compound & symmetry & functional & lowest zone-centre optic mode frequency (negative when imaginary) [cm-1] \\
\hline
TiSnZrS3Se3 & R3 & SevenNet-l3i5+D3(BJ) (machine-learned potential) & 67.97 \\
hexagonal WZr6Sb2 & P-62m, hexagonal & PET-OMat-S (machine-learned potential) & 66.19 \\